First-principles data

rhombohedral RuCuZn₂ intermetallic [R3̄m, #166] / DFT-LDA (remark: doubtful: it includes the strain energy of another functional's geometry) / energy difference ΔE with respect to the P4/mmm phase: 125.4 meV/atom
cubic AuCu₂Al intermetallic [F4̄3m, #216] / HSE (remark: doubtful: it includes the strain energy of another functional's geometry) / energy difference ΔE with respect to the P4/mmm phase: -4.28 meV/atom